Simulation summary

Calculations on a sheet of In2SbBi in No. 99 (2-layer-thick film) with PBE+D3(BJ) yield a cleavage energy of 0.90 J/m².
With rev-vdW-DF2, we obtain for a neutral missing tellurium atom (site 2 of 2) in InTe in No. 187 (Te-rich environment, 32 atoms per supercell) (remark: doubtful) a formation energy of 2.17 eV.